| compound | system | functional | remark | isotropic ²⁹Si hyperfine coupling a [MHz] | axial ²⁹Si hyperfine coupling b (A∥ = a + 2b) [MHz] |
|---|---|---|---|---|---|
| elemental silicon-I | Zn_Si-Zn_Si complex, charge +1, spin 1/2, about C2h symmetry, nucleus: Si with 4 Si at 2.35 to 2.36 Å, 5.9 Å from the atom with the most spin, mean of 4 alike | HSE06 | probably depends on the cell's size; sensitive to the k-mesh; rough, as it's sensitive to the k-mesh; the isotropic part lacks core polarization | -1.09 | -1.27 |